DFT results

Q: What does DFT-HSE06 give for platinum(II) iodide (PtI2) in Pnnm?
A: The calculated smallest direct gap is 2.39 eV.

Q: What does DFT-r2SCAN give for TlZnC3N3 in R-3c?
A: The net spin moment is 0.00 μB per atom.

Task: estimate the BSE on r2SCAN result for NO2H3F4 in Cm.
Answer: N K-edge XLD 23.333 Mb and energy of the first N K-edge peak below the conduction band minimum (BSE) 10.1 eV

Task: estimate the DFT-HSE06 result for Zn2MgCl6 in I2_12_12_1.
Answer: calculated bandgap 5.77 eV

Q: What does DFT-r2SCAN give for NiPdH2 in R-3m?
A: The D_calc is 9.27 g/cm³, the formation energy ΔEcp relative to the most competing phases is 67 meV atom⁻¹, the cohesive energy of the solid is 3.35 eV per atom and the Fermi-level density of states is 0.33 per eV per atom.

Task: estimate the r2SCAN+rVV10 result for AlCa2LiC2 in Ibam.
Answer: net spin moment 0.00 μB per atom

Task: estimate the r2SCAN+rVV10 result for Mo2PoSe4 in P-3m1.
Answer: average in-plane plasma frequency 5.15 eV

Q: What does DFT-PBEsol give for ThLuLa2 in P-3m1?
A: The phonon contribution to the resistivity at T = 300 K along the best-conducting axis is 55.32 μΩ-cm, the ratio of the resistivity along the least conductive direction to that along the most conductive is 1.16, the phonon contribution to the electrical resistivity at 77 K (Ziman formula) is 13.88 μΩ-cm, the relative temperature coefficient of the electron-phonon resistivity, d(ln ρ)/dT, at 300 K is 0.339 % per K, the electron momentum relaxation time at 300 K (Drude model) is 4.6 fs and the DFT-PBEsol intraband plasma frequency is 4.18 eV.